compound & symmetry & case & functional & remark & result \\
\hline
In$_4$SeS$_5$ & #8 & - & PET-MAD-S 1.6+D3(BJ) (machine-learned potential) & - & highest Γ-point phonon frequency of the simulation cell 319.6 cm-1; mixing energy relative to In$_2$S$_3$ and In$_2$Se$_3$ in the Cm structure 4.316 meV per atom \\
NiMoAlTi & #35 & - & r2SCAN meta-GGA & - & crystal density 6.791 g/cm3; mean distance to the closest neighbouring atom 2.565 angstrom; a 4.282 angstrom; lattice parameter b 12.79 angstrom; cell length c 6.146 angstrom; average bond length from Ti to its 14 closest atoms 2.809 angstrom \\
LaTaO$_4$ (lanthanum orthotantalate) & #36 & - & r2SCAN meta-GGA & - & theoretical min. direct gap 3.936 eV \\
Ag$_5$La & #191 & - & r2SCAN meta-GGA & - & a 5.610 angstrom; cell length c 4.674 angstrom; crystal density 8.842 g/cm3; mean distance to the closest neighbouring atom 2.890 angstrom \\
monoclinic barium bismuth oxide & #12 & (001) in-plane biaxial strain of +1% & HSE06 hybrid DFT & - & theoretical min. direct gap 1.780 eV \\
AuTi$_2$Hf & #123 & - & r2SCAN+SOC & - & atomic volume 18.2 Å3/atom \\
ZnHg$_2$CdTe$_4$ & #115 & - & DFT (PBEsol) & - & ΔH$_f$ -0.26 eV atom⁻¹ \\
SnHf$_2$ & #69 & - & r2SCAN meta-GGA & - & theoretical band gap E$_g$ 0.00 eV \\
Pt$_2$HfSi$_2$ & #139 & - & DFT-LDA & - & ΔH$_f$ -0.77 eV atom⁻¹ \\
InCuNiHf & #216 & - & HSE06 hybrid DFT & without LO-TO splitting & highest Γ-point phonon frequency 178 cm-1 \\
AgY2ScC & P4/mmm & - & OFR2 & - & ΔH$_f$ -0.38 eV atom⁻¹ \\
DyPtSb & F-43m & - & HSE06 hybrid DFT & - & electronic density of states near the Fermi level (within about 0.4 eV) 1.309 states/eV per atom; spin polarization near E$_F$ -99.47 %; highest spin moment of any atom 5.018 μ_B \\
NaMgSb & P4/nmm & - & HSE06 hybrid DFT & - & theoretical band gap E$_g$ 1.59 eV \\
Rh3In4 & R-3m & - & rSCAN & - & electronic density of states near the Fermi level (within about 0.2 eV) 0.483 states/eV per atom \\
GaPtSi & #129 & - & SevenNet-0 (machine-learned potential) & doubtful: it relaxed to a cell whose proportions differ from the given one's by over 8% & bulk modulus B$_0$ 132 GPa \\
Cd$_4$SSe$_2$Te & #38 & - & PET-OMat-S+D3(BJ) (machine-learned potential) & - & bulk modulus B$_0$ 48 GPa \\
Cd$_3$ZnMg$_2$Se$_4$Te$_2$ & #8 & - & HSE06 hybrid DFT & - & theoretical band gap E$_g$ 1.57 eV \\
NiHfSi$_4$ & #166 & - & r2SCAN meta-GGA & - & room-temperature resistivity 33.6 μΩ cm \\
Mg2Cd2HgSe5 & Imm2 & - & DFT (PBEsol) & - & atomic volume 27.4 Å3/atom \\
ScZn2Si & P4/mmm & - & PET-OMat-S (machine-learned potential) & - & lowest zone-center optical phonon frequency (negative if imaginary) 112.9 cm-1 \\
RbNaSn$_2$Cl$_6$ & R3 & - & SG4 & doubtful: it includes the strain energy of another functional's geometry & ΔH$_f$ -1.31 eV atom⁻¹ \\
HgMg$_3$Se$_2$Te$_2$ & #156 & - & r2SCAN meta-GGA & - & atomic volume 30.4 Å3/atom \\
Sn$_2$GeSi$_9$ & #156 & - & GFN1-xTB (tight binding) & - & atomic volume 23.5 Å3/atom \\
Sr3STe2 & I4/mmm & - & PBEsol+D3(BJ) & - & ΔH$_f$ -1.90 eV atom⁻¹ \\